K2HgGeO4 (I-4); r²SCAN; calculated lowest direct bandgap including spin-orbit interaction: 2.00 eV
Tl2TiF6 (P-3m1); r²SCAN; electron DOS effective mass: 16 mₑ; conduction band effective density of states Nc at room temperature: 1.5e+21 cm⁻³; CB1–CB2 separation: 0.00 eV; mh*: 1.8 mₑ; hole density-of-states effective mass: 4.6 mₑ; valence-band effective DOS at room temperature: 2.5e+20 cm⁻³
ZnGaF6 (R-3); r²SCAN; Bader partial charge averaged over Zn sites: 1.76 e; Bader partial charge averaged over Ga sites: 2.23 e; Bader partial charge averaged over F sites: -0.66 e
FeICl5 (C2/c); r2SCAN+U+rVV10 shifted to the HSE06 gap; real part of the refractive index at 589 nm with the electric field 7° off the a axis: 2.05; b-axis refractive index at 589 nm: 2.47; n (λ = 589 nm, E nearly ⊥ ab): 3.95
RbAgSnBr4 (P2_1/m); r2SCAN+rVV10; nearest-neighbour Ag–Br distance: 2.56 Å; nearest-neighbour Sn–Br distance: 2.79 Å; nearest-neighbour Rb–Br distance: 3.22 Å
NaMnSb (P4/nmm); r²SCAN; formation energy relative to the convex hull: 0.0 meV per atom; cohesive energy per atom: 2.80 eV atom⁻¹; density ρ: 4.47 g/cm3; DFT+SOC formation energy: -0.516 eV atom⁻¹ [experiment: density 4.39 g/cm³ (Cu2Sb type, measured density)]
Zn12Bi (I4/mmm); r²SCAN; DOS at EF with SOC: 0.31 per eV per atom
Ni3Pd2AuSe8 (R3m); r²SCAN; magnetisation μ0M: 0.054 T; spin polarization at the Fermi level: 36 %
Li2Dy2ZrS6 (C2/m); r2SCAN shifted to the HSE06 gap; refractive index at 589 nm normal to the ab plane: 2.47; refractive index at 589 nm for light polarized along a: 2.68; b-axis refractive index at 589 nm: 2.70
Mg6RhZn (I4/mmm); r²SCAN; width of the photon-energy range with hyperbolic dispersion: 0.00 eV; mean interband ε″ (800–2500 nm): 42
Sr2Mg6Sn3 (P-62m); r²SCAN; shear modulus G: 25.3 GPa; Young's modulus: 62.1 GPa; ν: 0.23; density ρ: 3.63 g/cm3; bulk modulus of elasticity: 37.9 GPa; universal anisotropy index A^U: 0.16
Ra3Am2MoO9 (P-3m1); r²SCAN; m(Am): 5.10 μ_B; m(Mo): 0.32 μ_B
LaPd2Ag (Pmmn); r²SCAN; lanthanum 5d density of states at the Fermi energy per eV per lanthanum atom: 0.72; lanthanum 4f density of states at the Fermi energy per eV per lanthanum atom: 0.047; palladium 4d density of states at the Fermi energy per eV per palladium atom: 0.13; silver 4d density of states at the Fermi energy per eV per silver atom: 0.057
Hg2(HF2)F3 (Cmcm); r²SCAN; formation energy relative to the convex hull: 101 meV per atom; cohesive energy per atom: 2.48 eV atom⁻¹; density ρ: 5.76 g/cm3; DFT+SOC formation energy: -1.507 eV atom⁻¹
TiV2Co (Immm); r²SCAN; intraband plasma frequency: 4.64 eV; root-mean-square Fermi velocity: 3.48 ×10⁵ m/s; product of resistivity and mean free path: 8.95 ×10⁻¹⁶ Ω m²; ωp,min: 3.99 eV; ωp,max: 5.01 eV; figure of merit ρλ along the optimal transport axis: 7.71 ×10⁻¹⁶ Ω m²
Mn3Zn22 (C2/m); r²SCAN; nearest-neighbour Mn–Zn distance: 2.53 Å; minimum Zn–Zn interatomic distance: 2.53 Å
Na3CuSe2 (R-3c); r2SCAN + spin-orbit coupling; valence-band spin splitting: 0.00 meV; valence-band spin-splitting constant: 0.00 eV Å; spin splitting ΔCB: 0.00 meV; SOC-induced spin-splitting parameter α (conduction band): 0.00 eV Å
La5Sn2Ge (Pbam); r²SCAN; electron occupation of the 5d subshell per lanthanum atom: 2.1; centre of gravity of the occupied La 5d states with respect to the Fermi energy: -1.49 eV; electron occupation of the 4f subshell per lanthanum atom: 0.1; centre of gravity of the occupied La 4f states with respect to the Fermi energy: -1.16 eV; electron occupation of the 5s subshell per tin atom: 1.4; centre of gravity of the occupied Sn 5s states with respect to the Fermi energy: -6.84 eV
Cd2GeAs4 (Pnma); r²SCAN; bulk modulus: 50 GPa
Rb2K2CdAs2 (R-3m); r2SCAN+rVV10; electron DOS effective mass: 0.26 mₑ; conduction band effective density of states Nc at room temperature: 3.4e+18 cm⁻³; CB1–CB2 separation: 1.96 eV; mh*: 2.6 mₑ; hole density-of-states effective mass: 5.9 mₑ; valence-band effective DOS at room temperature: 3.6e+20 cm⁻³
TlSe2Cl6 (C2/c); r2SCAN+rVV10; DOS at EF with SOC: 0.24 per eV per atom
TaCrSi (P-62m); r²SCAN; formation energy from the elements: -0.4 eV atom⁻¹
BaNb7O9 (P4/mmm); r²SCAN; bulk modulus: 216 GPa
Cu2GaS3 (Imm2); r²SCAN; nearest-neighbour Cu–S distance: 2.25 Å; nearest-neighbour Ga–S distance: 2.27 Å